DFT results

the binding of C6H5O7³⁻ to [Ti(H2O)6]³⁺ in water to give [Ti(C6H6O7)(OH)(H2O)2] and 3 H2O (ligand, in any protonation state: citrate) was studied in r²SCAN-D4/SMD//B3LYP-D4 with no outer waters (remark: the same calculation in ωB97M-V/SMD missed its lab check; the method's mean absolute error on like measurements is 10.1 log units), where its log K for binding at 25 °C equals 35.7.
Within r²SCAN+rVV10, the reaction O-AlMeCl* + H2O → O-AlCl(OH)* + CH4 (co-reactant's ligand exchange; following O-H* + AlMe2Cl → O-AlMeCl* + CH4; the grafted Al is bonded to one O and one OH of the surface) on hydroxylated monoclinic HfO2(-111), with 2.3 terminal OH and 2.3 bridging OH per nm² (1.31 nm² cell) (remark: this method missed its lab check on barriers; a higher saddle may lie on the way; a lower path may exist; the barrier may be largely the molecule's release from another site) is found to have a surface reaction barrier from the adsorbed reactant, E_act of 1.79 eV, a ΔE‡ measured from the infinitely separated reactants of 0.34 eV and a backward barrier from the adsorbed products of 2.09 eV.
An O atom (neighbours In at 2.07 Å (which has 4 O), In at 2.15 Å (6 O), In at 2.24 Å (6 O), In at 2.30 Å (6 O)) in amorphous In-Zn-O with In:Zn = 2:1 (melt-quench model no. 3, without defects) was studied in HSE06 ΔSCF on r²SCAN geometries (remark: not checked against measurements; a learned potential made the glass), where its XPS chemical shift ΔEb of the O 1s level relative to its mean in the defect-free film equals 0.30 eV.
Au_{i} diffusion in tantalum nitride (TaN) (space group P-62m, #189) was studied in optB86b-vdW on r²SCAN geometries (remark: not checked against measurements; may not be converged with the cell's size), where its transition-state solution energy of Au, highest saddle, vs. elemental bulk Au equals 12.37 eV.
Within ωB97X-D3(BJ), the reactant complex of the gas-phase ligand exchange BBr2CH3 + Al(CH3)3 → BBr(CH3)2 + Al(CH3)2Br (singlet) is found to have an entropy change from the isolated reactants at 298 K and 1 bar of -210.1 J/(mol K), a C–Al distance for the extra bond between the two reactants of 2.16 angstrom, a bond order (Mayer) of the additional C···Al bonding interaction between the reactants of 0.40, a H–Al distance for the extra bond between the two reactants of 2.04 angstrom, a bond order (Mayer) of the additional H···Al bonding interaction between the reactants of 0.12 and a B–Al distance for the extra bond between the two reactants of 2.31 angstrom.
Within HSE06-D3(BJ)//r²SCAN+rVV10, the reaction In-O-H* + SiCl4 → In-O-SiCl3* + HCl (next cycle's ligand exchange; following O-H* + InMe3 → O-InMe2* + CH4 and then O-InMe2* + H2O → O-InMe(OH)* + CH4 and then O-InMe(OH)* + H2O → O-In(OH)2* + CH4; the grafted In is bonded to one O and one OH of the surface) on α-cristobalite SiO2(101) surface with 4.9 single silanol groups/nm² (in-plane supercell area of 1.63 nm²) (remark: r2SCAN+rVV10 missed its lab check on barriers; a lower path may exist; other bonds change too; the starting surface has a lower form) is found to have an Ea, measured from an intermediate of 1.22 eV, an energy of the activated complex with the isolated reactants taken as zero of -0.15 eV and a reverse barrier from an intermediate of 1.32 eV.
CH3CH(CH2)NC(CH3)NCH(CH3)CH3 on the Co/Si-terminated CoSi(100) surface at an initial Si adatom coverage of 15.4 nm⁻² (in-plane cell area 1.56 nm²) was studied in RPBE//rev-vdW-DF2 (remark: the same calculation in rev-vdW-DF2 missed its lab check on clean surfaces; the surface itself rearranges; the layer rearranges into a lower form than its reference; an adsorbed state may be short-lived; the layer is metastable), where its ΔE_form with CH4, NH3 and H2 gases as the energy reference equals 8.24 eV and its ΔE_ads relative to the clean surface (positive = weaker adsorption) equals -0.09 eV.
SiH3OC(CH3)(CHC(CH3)(O))* on Ir(100) was studied in detailed balance with unit sticking on rev-vdW-DF2 (remark: this method missed its lab check on binding energies; a lower, chelated state may have been missed), where its log10 of the rate constant for desorption in s⁻¹ at 200 °C equals -2.5, its log10 of the rate constant for desorption in s⁻¹ at 300 °C equals 1.3 and its log10 of the rate constant for desorption in s⁻¹ at 400 °C equals 4.0.
Within ωB97M-V/SMD//B3LYP-D4, Ge–Si bond cleavage in Ge(SiH3)2(OH)-SiH3 (a cluster model of SiGe) by NH2O⁻ in aqueous solution (explicit solvation by 3 further H2O, 1 mol dm⁻³ etchant, by an associative mechanism) (remark: this method missed its lab check; the change with temperature is unreliable; ωB97M-V's barriers for Ge and SiGe are far above those from measured etch rates) is found to have a free energy of activation ΔG_act (80 °C, max. rise from reactants or any prior minimum) of 94.9 kJ mol⁻¹ and a log10 of the pseudo-first-order Eyring rate constant per bond in s⁻¹ at 80 °C and 1 mol/L etchant of -1.2.
A Ga atom (bonded to 4 O; 3.24 Å from the defect) at interstitial H (charge -1; as H on metal; nearest metals Ga at 1.6 Å, Ga at 2.9 Å, In at 2.9 Å, In at 3.0 Å and Ga at 3.2 Å) in amorphous In-Ga oxide (In:Ga = 3:1) was studied in HSE06 on r²SCAN geometries (remark: such values missed their lab check; a learned potential made the glass; usually not the lowest form at this charge), where its ⁷¹Ga quadrupole coupling constant (C_Q) equals 12.6 MHz.
H interstitial in 2:1:2 (In:Ga:Zn) amorphous In-Ga-Zn oxide (simulation cell of 161 atoms, sample ID 7) was studied in DD-PBE0 + transition-state theory with r²SCAN prefactors (remark: a learned potential made the glass; the activation energy is too high, to judge by measurements), where its log10 of the frequency factor D0 for diffusion in cm²/s, charge +1, 100–400 °C equals -0.8.
An O atom (neighbours Zn at 1.92 Å (which has 4 O), Zn at 1.97 Å (4 O), Zn at 2.00 Å (4 O), In at 2.32 Å (6 O)) in amorphous oxide with a metal composition of In:Ga:Zn = 5:1:3 (undefected host, quenched structure no. 5, broadening width 1 eV, energies corrected to reproduce the experimental peak in ZnO) was studied in LAK with a full core hole on r²SCAN geometries (remark: not checked against measurements; a learned potential made the glass), where its O K-edge absorption cross section at the 1st of 3 peaks equals 1.18 Mb, its σ_peak (O K-edge, 2nd of 3 peaks) equals 0.48 Mb and its absolute height of the 3rd of 3 oxygen K-edge absorption peaks equals 0.40 Mb.